Computed values

We ran DLPNO-CCSD(T)/CBS//B3LYP-D4 plus ωB97M-V/SMD solvation with no outer waters and a literature proton hydration energy on the aqueous equilibrium [Co(OH)(H2O)5]²⁺ ⇌ [Co(OH)2(H2O)4]⁺ + H⁺ (remark: the same calculation in ωB97M-V/SMD missed its lab check; the method's mean absolute error on like measurements is 4.4 log units; a large T1 diagnostic) and found that its acid dissociation exponent at 25 °C is 0.4.